DFT results

compound  space group  case  method  result
ordered Hf0.25Zr0.75C  Pm-3m, cubic  under uniaxial strain of +1% in the [111] direction  SevenNet-0 (machine-learned potential)  strain energy Es 1.290 meV per atom; longitudinal stress in uniaxial tension (+) or compression (−) 3.194 GPa
CdI2-type HfSe2  -  under uniaxial strain of +0.8% in the [11-20] direction  PET-MAD-S 1.6+D3(BJ) (machine-learned potential)  strain energy Es 0.517 meV per atom; longitudinal stress in uniaxial tension (+) or compression (−) 0.839 GPa
ordered ZnS0.8Se0.2  R3m, rhombohedral  under uniaxial strain of -2.25% in the [11-20] direction, other dimensions fixed  PET-OMAD-S (machine-learned potential)  strain energy Es 3.846 meV per atom; longitudinal stress in uniaxial tension (+) or compression (−) -2.809 GPa
L11 PdPt  R-3m, rhombohedral  applied [11-20]–[0001] shear of +4.5%  SevenNet-l3i5 (machine-learned potential)  strain energy Es 4.326 meV per atom; shear component of the stress tensor 1.988 GPa
GeBiSbTe4  C2/m, monoclinic  ε_biax = +2% in the (001) plane, all other strains zero  PET-OMat-S (machine-learned potential)  strain energy Es 6.014 meV per atom; mean in-plane stress σ∥ (positive = tensile) 1.573 GPa
Ru5Pt  P-6m2, hexagonal  (0001) in-plane biaxial strain of +1.5%  PET-OMAD-S (machine-learned potential)  strain energy Es 10.43 meV per atom; mean in-plane stress σ∥ (positive = tensile) 7.953 GPa
InAlS3  P63/mmc, hexagonal  under uniaxial strain of +0.5% in the [11-20] direction  LDA  strain energy Es 0.098 meV per atom; longitudinal stress in uniaxial tension (+) or compression (−) 0.314 GPa
CoAg  P-6m2  -2% biaxial strain in the (11-20) plane  EAM (force field)  strain energy Es 6.694 meV per atom; mean in-plane stress σ∥ (positive = tensile) -3.639 GPa